Relaxed structures from a DFT study of PtO(MeCp) adsorbed on Pt(111)

They can include metastable forms and reference structures, such as a clean host or a free molecule. Learned potentials proposed many of the starting structures, and made any amorphous part.

A slab (C6H7OPt77), relaxed in rev-vdW-DF2 with the first 38 atoms held:
91
Lattice="12.1874 0 0 -6.0937 10.5546 0 0 0 25" pbc="T T F"
Pt 0 0 6
Pt 4.811 0.555 6
Pt 9.622 1.111 6
Pt 2.245 1.667 6
Pt 7.056 2.222 6
Pt -0.321 2.777 6
Pt 4.49 3.333 6
Pt 9.301 3.889 6
Pt 1.924 4.444 6
Pt 6.735 5 6
Pt -0.641 5.555 6
Pt 4.169 6.111 6
Pt -3.207 6.666 6
Pt 1.604 7.222 6
Pt 6.414 7.777 6
Pt -0.962 8.333 6
Pt 3.849 8.888 6
Pt -3.528 9.444 6
Pt 1.283 9.999 6
Pt 3.207 0.37 8.283
Pt 8.018 0.926 8.283
Pt 0.641 1.481 8.283
Pt 5.452 2.037 8.283
Pt 10.263 2.592 8.283
Pt 2.886 3.148 8.283
Pt 7.697 3.703 8.283
Pt 0.321 4.259 8.283
Pt 5.132 4.814 8.283
Pt -2.245 5.37 8.283
Pt 2.566 5.925 8.283
Pt 7.377 6.481 8.283
Pt 0 7.036 8.283
Pt 4.811 7.592 8.283
Pt -2.566 8.147 8.283
Pt 2.245 8.703 8.283
Pt -5.132 9.258 8.283
Pt -0.321 9.814 8.283
Pt 4.49 10.369 8.283
Pt 1.594 0.188 10.54
Pt 11.221 1.304 10.53
Pt 1.296 2.969 10.536
Pt 6.092 3.527 10.54
Pt -1.274 4.076 10.533
Pt 8.338 5.191 10.541
Pt 0.971 5.747 10.539
Pt 5.76 6.308 10.536
Pt -1.609 6.847 10.518
Pt 3.199 7.416 10.538
Pt -4.179 7.966 10.536
Pt 5.432 9.088 10.539
Pt 6.41 0.754 10.557
Pt 3.859 1.824 10.593
Pt 8.654 2.421 10.553
Pt 3.539 4.615 10.557
Pt 0.637 8.536 10.558
Pt -1.928 9.643 10.562
Pt 2.846 10.193 10.607
Pt -0.004 0.032 12.844
Pt 2.203 1.704 12.839
Pt 7.169 2.335 12.819
Pt -0.298 2.818 12.841
Pt 9.357 3.954 12.848
Pt 6.741 5.071 12.823
Pt -0.62 5.571 12.836
Pt 4.162 6.167 12.845
Pt -3.224 6.691 12.841
Pt 1.605 7.251 12.832
Pt 6.392 7.814 12.841
Pt -0.997 8.261 12.787
Pt -3.587 9.436 12.835
Pt 4.708 0.561 12.883
Pt 9.696 1.177 12.851
Pt 4.481 3.422 12.852
Pt 1.925 4.478 12.855
Pt 3.863 8.914 12.851
Pt 1.365 10.105 12.913
O -0.062 10.527 14.376
Pt 5.745 1.902 14.959
H 4.607 4.6 15.527
H 2.354 2.878 15.6
C 5.012 3.728 16.038
H 7.226 4.142 16.043
C 6.398 3.499 16.331
C 2.744 2.543 16.575
C 4.226 2.654 16.622
H 2.41 1.511 16.748
C 6.488 2.243 17.023
C 5.144 1.743 17.206
H 2.294 3.189 17.347
H 7.402 1.77 17.371
H 4.881 0.795 17.671

A slab (C6H7OPt77), relaxed in rev-vdW-DF2 with the first 38 atoms held:
91
Lattice="12.1874 0 0 -6.0937 10.5546 0 0 0 25" pbc="T T F"
Pt 0 0 6
Pt 4.811 0.555 6
Pt 9.622 1.111 6
Pt 2.245 1.667 6
Pt 7.056 2.222 6
Pt -0.321 2.777 6
Pt 4.49 3.333 6
Pt 9.301 3.889 6
Pt 1.924 4.444 6
Pt 6.735 5 6
Pt -0.641 5.555 6
Pt 4.169 6.111 6
Pt -3.207 6.666 6
Pt 1.604 7.222 6
Pt 6.414 7.777 6
Pt -0.962 8.333 6
Pt 3.849 8.888 6
Pt -3.528 9.444 6
Pt 1.283 9.999 6
Pt 3.207 0.37 8.283
Pt 8.018 0.926 8.283
Pt 0.641 1.481 8.283
Pt 5.452 2.037 8.283
Pt 10.263 2.592 8.283
Pt 2.886 3.148 8.283
Pt 7.697 3.703 8.283
Pt 0.321 4.259 8.283
Pt 5.132 4.814 8.283
Pt -2.245 5.37 8.283
Pt 2.566 5.925 8.283
Pt 7.377 6.481 8.283
Pt 0 7.036 8.283
Pt 4.811 7.592 8.283
Pt -2.566 8.147 8.283
Pt 2.245 8.703 8.283
Pt -5.132 9.258 8.283
Pt -0.321 9.814 8.283
Pt 4.49 10.369 8.283
Pt 6.429 0.747 10.528
Pt 11.253 1.278 10.518
Pt 3.854 1.857 10.523
Pt 8.67 2.411 10.524
Pt 6.105 3.533 10.532
Pt -1.283 4.07 10.518
Pt 0.957 5.757 10.548
Pt 5.783 6.294 10.525
Pt 3.194 7.416 10.547
Pt 5.471 9.06 10.531
Pt 2.899 10.18 10.528
Pt 1.645 0.148 10.572
Pt 1.302 2.979 10.576
Pt 3.507 4.634 10.576
Pt 8.367 5.221 10.581
Pt -1.606 6.895 10.604
Pt -4.144 7.954 10.569
Pt 0.611 8.527 10.576
Pt -1.909 9.624 10.587
Pt -0.719 5.428 12.721
Pt 4.846 0.639 12.794
Pt 9.651 1.118 12.827
Pt 2.274 1.644 12.826
Pt 7.081 2.238 12.832
Pt -0.311 2.713 12.813
Pt 4.521 3.348 12.829
Pt 9.271 3.847 12.835
Pt 6.742 4.998 12.844
Pt 4.225 6.13 12.816
Pt 1.685 7.3 12.818
Pt 6.427 7.77 12.828
Pt 3.91 8.92 12.836
Pt 1.361 10.054 12.834
Pt -6.06 10.546 12.826
Pt 1.949 4.447 12.926
Pt -3.202 6.628 13.013
Pt -3.503 9.394 12.96
Pt -0.86 8.478 13.074
O 1.562 5.131 14.754
C -2.946 8.737 14.873
Pt 0.124 6.375 14.96
C -3.038 7.23 15.034
C -1.488 9.031 15.043
H -1.192 10.064 15.259
H 8.217 6.852 15.475
H -3.646 9.332 15.488
C -1.807 6.839 15.816
C -0.929 7.972 15.928
H -1.908 6.072 16.592
H 0.821 8.918 16.767
C -0.062 8.351 17.099
H 0.277 7.473 17.668
H -0.633 8.997 17.789

A slab (C6H7OPt77), relaxed in rev-vdW-DF2 with the first 38 atoms held:
91
Lattice="12.1874 0 0 -6.0937 10.5546 0 0 0 25" pbc="T T F"
Pt 0 0 6
Pt 4.811 0.555 6
Pt 9.622 1.111 6
Pt 2.245 1.667 6
Pt 7.056 2.222 6
Pt -0.321 2.777 6
Pt 4.49 3.333 6
Pt 9.301 3.889 6
Pt 1.924 4.444 6
Pt 6.735 5 6
Pt -0.641 5.555 6
Pt 4.169 6.111 6
Pt -3.207 6.666 6
Pt 1.604 7.222 6
Pt 6.414 7.777 6
Pt -0.962 8.333 6
Pt 3.849 8.888 6
Pt -3.528 9.444 6
Pt 1.283 9.999 6
Pt 3.207 0.37 8.283
Pt 8.018 0.926 8.283
Pt 0.641 1.481 8.283
Pt 5.452 2.037 8.283
Pt 10.263 2.592 8.283
Pt 2.886 3.148 8.283
Pt 7.697 3.703 8.283
Pt 0.321 4.259 8.283
Pt 5.132 4.814 8.283
Pt -2.245 5.37 8.283
Pt 2.566 5.925 8.283
Pt 7.377 6.481 8.283
Pt 0 7.036 8.283
Pt 4.811 7.592 8.283
Pt -2.566 8.147 8.283
Pt 2.245 8.703 8.283
Pt -5.132 9.258 8.283
Pt -0.321 9.814 8.283
Pt 4.49 10.369 8.283
Pt 1.612 0.187 10.539
Pt 6.417 0.743 10.535
Pt 11.231 1.301 10.541
Pt 3.856 1.855 10.542
Pt 8.661 2.413 10.543
Pt 1.292 2.963 10.542
Pt 6.093 3.526 10.539
Pt -1.283 4.077 10.542
Pt 8.341 5.192 10.542
Pt 5.775 6.302 10.531
Pt -4.157 7.965 10.539
Pt 5.458 9.074 10.535
Pt -1.914 9.628 10.533
Pt 2.891 10.189 10.541
Pt 3.518 4.632 10.561
Pt 0.963 5.735 10.552
Pt -1.589 6.841 10.564
Pt 3.19 7.409 10.587
Pt 0.66 8.502 10.589
Pt 0.021 0.014 12.838
Pt 4.822 0.581 12.841
Pt 9.629 1.136 12.843
Pt 2.264 1.672 12.837
Pt 7.065 2.249 12.84
Pt -0.316 2.78 12.813
Pt 4.518 3.347 12.842
Pt 9.297 3.909 12.837
Pt 6.755 5.018 12.842
Pt 4.227 6.124 12.828
Pt -3.212 6.695 12.845
Pt 6.434 7.8 12.837
Pt -0.987 8.384 12.833
Pt 3.888 8.93 12.831
Pt -3.521 9.47 12.845
Pt 1.29 10.059 12.833
Pt 1.975 4.446 12.86
Pt -0.666 5.593 12.861
Pt 1.626 7.277 12.919
O 1.464 6.831 14.81
Pt 0.669 5.069 15.088
H -0.237 2.207 15.405
H 2.537 2.032 15.538
C -0.014 3.1 15.989
H -1.984 4.177 16.021
C -0.945 4.129 16.34
C 2.498 2.586 16.491
H 3.407 3.196 16.575
C 1.267 3.419 16.572
C -0.253 5.101 17.141
H 2.5 1.845 17.308
C 1.109 4.663 17.275
H -0.678 6.013 17.549
H 1.901 5.194 17.797

A slab (C6H7OPt77), relaxed in rev-vdW-DF2 with the first 38 atoms held:
91
Lattice="12.1874 0 0 -6.0937 10.5546 0 0 0 25" pbc="T T F"
Pt 0 0 6
Pt 4.811 0.555 6
Pt 9.622 1.111 6
Pt 2.245 1.667 6
Pt 7.056 2.222 6
Pt -0.321 2.777 6
Pt 4.49 3.333 6
Pt 9.301 3.889 6
Pt 1.924 4.444 6
Pt 6.735 5 6
Pt -0.641 5.555 6
Pt 4.169 6.111 6
Pt -3.207 6.666 6
Pt 1.604 7.222 6
Pt 6.414 7.777 6
Pt -0.962 8.333 6
Pt 3.849 8.888 6
Pt -3.528 9.444 6
Pt 1.283 9.999 6
Pt 3.207 0.37 8.283
Pt 8.018 0.926 8.283
Pt 0.641 1.481 8.283
Pt 5.452 2.037 8.283
Pt 10.263 2.592 8.283
Pt 2.886 3.148 8.283
Pt 7.697 3.703 8.283
Pt 0.321 4.259 8.283
Pt 5.132 4.814 8.283
Pt -2.245 5.37 8.283
Pt 2.566 5.925 8.283
Pt 7.377 6.481 8.283
Pt 0 7.036 8.283
Pt 4.811 7.592 8.283
Pt -2.566 8.147 8.283
Pt 2.245 8.703 8.283
Pt -5.132 9.258 8.283
Pt -0.321 9.814 8.283
Pt 4.49 10.369 8.283
Pt 1.605 0.192 10.535
Pt 6.431 0.734 10.534
Pt 1.282 2.952 10.533
Pt 6.086 3.552 10.522
Pt 3.525 4.627 10.532
Pt 0.961 5.725 10.523
Pt -1.6 6.841 10.51
Pt 3.228 7.395 10.535
Pt -4.168 7.97 10.53
Pt 5.458 9.067 10.535
Pt -1.911 9.636 10.548
Pt 11.21 1.281 10.567
Pt 3.878 1.827 10.6
Pt 8.687 2.416 10.554
Pt -1.313 4.062 10.582
Pt 8.333 5.175 10.581
Pt 5.8 6.276 10.595
Pt 0.667 8.514 10.552
Pt 2.876 10.176 10.601
Pt 6.989 2.397 12.666
Pt 0.041 0.008 12.845
Pt 2.248 1.689 12.848
Pt -0.283 2.787 12.849
Pt 1.932 4.444 12.843
Pt -0.61 5.542 12.817
Pt -3.193 6.717 12.796
Pt 1.632 7.165 12.822
Pt -0.976 8.262 12.778
Pt 3.902 8.869 12.838
Pt -3.513 9.474 12.825
Pt 4.814 0.646 12.916
Pt 9.711 1.152 12.9
Pt 4.451 3.413 12.858
Pt 4.183 6.129 12.857
Pt 6.433 7.812 12.851
Pt 1.348 9.921 12.872
Pt 9.335 3.93 13.028
Pt 6.762 5.068 13.041
O 0.026 10.447 14.353
Pt 7.767 1.204 14.787
C 8.872 4.136 15.08
C 7.475 4.745 15.086
H 7.4 5.823 15.306
H -2.24 6.015 15.37
H -1.269 4.557 15.715
C 8.714 2.789 15.761
C 6.625 3.865 15.828
C -2.274 4.996 15.788
H 5.584 4.081 16.07
H 9.578 2.418 16.322
C 7.346 2.735 16.291
H -2.542 5.074 16.859
H 7.004 2.135 17.14

A slab (C6H7OPt77), relaxed in rev-vdW-DF2 with the first 38 atoms held:
91
Lattice="12.1874 0 0 -6.0937 10.5546 0 0 0 25" pbc="T T F"
Pt 0 0 6
Pt 4.811 0.555 6
Pt 9.622 1.111 6
Pt 2.245 1.667 6
Pt 7.056 2.222 6
Pt -0.321 2.777 6
Pt 4.49 3.333 6
Pt 9.301 3.889 6
Pt 1.924 4.444 6
Pt 6.735 5 6
Pt -0.641 5.555 6
Pt 4.169 6.111 6
Pt -3.207 6.666 6
Pt 1.604 7.222 6
Pt 6.414 7.777 6
Pt -0.962 8.333 6
Pt 3.849 8.888 6
Pt -3.528 9.444 6
Pt 1.283 9.999 6
Pt 3.207 0.37 8.283
Pt 8.018 0.926 8.283
Pt 0.641 1.481 8.283
Pt 5.452 2.037 8.283
Pt 10.263 2.592 8.283
Pt 2.886 3.148 8.283
Pt 7.697 3.703 8.283
Pt 0.321 4.259 8.283
Pt 5.132 4.814 8.283
Pt -2.245 5.37 8.283
Pt 2.566 5.925 8.283
Pt 7.377 6.481 8.283
Pt 0 7.036 8.283
Pt 4.811 7.592 8.283
Pt -2.566 8.147 8.283
Pt 2.245 8.703 8.283
Pt -5.132 9.258 8.283
Pt -0.321 9.814 8.283
Pt 4.49 10.369 8.283
Pt 1.614 0.178 10.54
Pt 6.425 0.749 10.539
Pt 3.855 1.86 10.537
Pt 6.104 3.522 10.541
Pt 0.973 5.74 10.543
Pt 5.8 6.283 10.536
Pt 3.225 7.397 10.535
Pt -4.153 7.952 10.533
Pt 0.645 8.524 10.538
Pt 5.465 9.061 10.535
Pt -1.92 9.637 10.534
Pt 2.896 10.171 10.518
Pt 11.246 1.3 10.562
Pt 8.682 2.413 10.556
Pt 1.266 2.95 10.593
Pt -1.265 4.077 10.554
Pt 3.52 4.621 10.555
Pt 8.376 5.154 10.607
Pt -1.585 6.852 10.559
Pt 4.836 0.583 12.842
Pt 9.603 1.028 12.785
Pt 2.313 1.656 12.838
Pt 7.083 2.243 12.828
Pt -0.633 5.707 12.831
Pt 4.221 6.13 12.84
Pt 1.649 7.267 12.816
Pt 6.444 7.779 12.846
Pt -0.946 8.418 12.849
Pt 3.883 8.877 12.841
Pt 1.297 10.019 12.837
Pt -6.058 10.497 12.834
Pt -0.234 2.701 12.871
Pt 4.537 3.344 12.85
Pt 9.327 4.013 12.91
Pt 2.005 4.492 12.853
Pt 6.75 5.023 12.857
Pt -3.2 6.753 12.859
Pt -3.503 9.469 12.85
O -1.579 3.249 14.362
Pt 0.039 4.348 14.959
H 1.234 7.711 15.447
H 2.758 5.396 15.578
C 1.853 5.047 16.072
H -0.391 7.69 16.174
C 0.648 7.358 16.311
H 2.257 2.846 16.36
C 1.606 3.699 16.534
C 0.74 5.879 16.457
C 0.329 3.676 17.146
C -0.224 5.01 17.079
H 1.053 7.844 17.215
H -0.178 2.797 17.535
H -1.192 5.322 17.465

A slab (C6H7OPt77), relaxed in rev-vdW-DF2 with the first 38 atoms held:
91
Lattice="12.1874 0 0 -6.0937 10.5546 0 0 0 25" pbc="T T F"
Pt 0 0 6
Pt 4.811 0.555 6
Pt 9.622 1.111 6
Pt 2.245 1.667 6
Pt 7.056 2.222 6
Pt -0.321 2.777 6
Pt 4.49 3.333 6
Pt 9.301 3.889 6
Pt 1.924 4.444 6
Pt 6.735 5 6
Pt -0.641 5.555 6
Pt 4.169 6.111 6
Pt -3.207 6.666 6
Pt 1.604 7.222 6
Pt 6.414 7.777 6
Pt -0.962 8.333 6
Pt 3.849 8.888 6
Pt -3.528 9.444 6
Pt 1.283 9.999 6
Pt 3.207 0.37 8.283
Pt 8.018 0.926 8.283
Pt 0.641 1.481 8.283
Pt 5.452 2.037 8.283
Pt 10.263 2.592 8.283
Pt 2.886 3.148 8.283
Pt 7.697 3.703 8.283
Pt 0.321 4.259 8.283
Pt 5.132 4.814 8.283
Pt -2.245 5.37 8.283
Pt 2.566 5.925 8.283
Pt 7.377 6.481 8.283
Pt 0 7.036 8.283
Pt 4.811 7.592 8.283
Pt -2.566 8.147 8.283
Pt 2.245 8.703 8.283
Pt -5.132 9.258 8.283
Pt -0.321 9.814 8.283
Pt 4.49 10.369 8.283
Pt 1.61 0.205 10.518
Pt 6.403 0.735 10.516
Pt 3.844 1.872 10.52
Pt 6.097 3.525 10.516
Pt -1.276 4.074 10.534
Pt 8.338 5.176 10.527
Pt -1.597 6.846 10.532
Pt -4.155 7.956 10.515
Pt 5.475 9.062 10.509
Pt -1.915 9.627 10.527
Pt 11.204 1.292 10.588
Pt 8.68 2.374 10.588
Pt 1.293 3.006 10.563
Pt 3.526 4.661 10.594
Pt 0.976 5.761 10.607
Pt 5.736 6.291 10.6
Pt 3.193 7.375 10.613
Pt 0.667 8.471 10.571
Pt 2.889 10.168 10.56
Pt 4.067 8.87 12.715
Pt 1.131 10.09 12.739
Pt 0.078 0.028 12.825
Pt 4.743 0.592 12.828
Pt 2.246 1.687 12.827
Pt 7.04 2.259 12.818
Pt -0.31 2.794 12.833
Pt 4.515 3.312 12.799
Pt 9.307 3.902 12.833
Pt 6.792 4.989 12.835
Pt -0.689 5.553 12.828
Pt -3.191 6.673 12.836
Pt 6.533 7.774 12.818
Pt -1.018 8.35 12.831
Pt -3.515 9.462 12.83
Pt 1.908 4.452 12.943
Pt 9.637 1.127 12.996
Pt 4.255 6.108 13.088
Pt 1.515 7.248 13.107
Pt 2.536 9.228 14.733
O 9.223 0.505 14.855
C 2.243 5.057 14.919
C 3.716 5.211 15.027
C 1.695 6.447 15.085
H 4.369 4.368 15.27
C 4.073 6.571 15.301
H 1.772 4.26 15.513
H 0.713 6.547 15.559
C 2.802 7.333 15.561
H 5.645 8.012 15.643
H 6.181 6.31 15.706
C 5.357 6.995 15.948
H 2.725 7.654 16.623
H 5.218 7.005 17.045
